Simulation summary

PtPd$_2$ in I4/mmm, #139
functional: PET-OMAD-S (machine-learned potential)
remark: without LO-TO splitting
top zone-centre optical mode: 202 cm^-1